First-principles data

We ran a mean-field microkinetic model on RPBE//rev-vdW-DF2 (worse than guessing on published processes) on Mo growth on Mo(321) by thermal ALD, half-cycle A: Mo(CO)6, half-cycle B: HCOOH (doses: 10 Pa for 2 s then 100 Pa for 10 s, with 5 s purges) (remark: this model missed its lab check; every site acts as a step edge in the model; the model has no sink for the precursor's carbon, so any that stays limits growth; saturation is unsure, as dense layers rebuild the surface; unlimited, CVD-like growth from an endless supply of gas, with solid Mo2C favoured) and found that its net per-cycle Mo growth at 300 °C is 52000 atoms/nm² and its net per-cycle Mo growth at 400 °C is 23000 atoms/nm².
We ran a mean-field microkinetic model on RPBE//rev-vdW-DF2 (worse than guessing on published processes) on thermal ALD of MoSi2 on Si-terminated hexagonal MoSi2(10-11) from MoF6, then SiH4, then H2 (doses: 10 Pa for 2 s then 100 Pa for 10 s then 100 Pa for 10 s, with 5 s purges) (remark: this model missed its lab check; some by-products' volatility is assumed; saturation is unsure, as dense layers rebuild the surface; no growth of MoSi2; that may be false, as this functional puts deposition too far uphill; not yet steady) and found that its net per-cycle Mo growth at 100 °C is 0.00 atoms/nm² and its net per-cycle Si growth at 100 °C is 0.00 atoms/nm².